LiRhAl2 (I4/mmm), neutral Rh vacancy, under +2% of biaxial strain in the (001) plane, 32-atom cell by DFT-PBEsol => avg. 1NN radial relaxation around the defect (+ outward, − inward) 0.046 Å, largest atomic shift in the host crystal 0.061 Å
BiSb₃Te₆ (No. 8), free-standing 2D crystal, N = 3 layers by MACE-MPA-0+D3(BJ) (machine-learned potential) => cleavage energy 0.5 J/m^2
(1 0 0)-oriented CoGeRuSi surface (No. 4), 9.3 Å slab by DFT-PBEsol => calculated bandgap energy 0.0 eV
PtMo3Se8 (Pmm2), neutral Mo vacancy (site 2 of 3), 24-atom cell, from the pure elements by rev-vdW-DF2 (remark: doubtful: it includes the strain energy of another functional's geometry) => defect formation energy 2.3 eV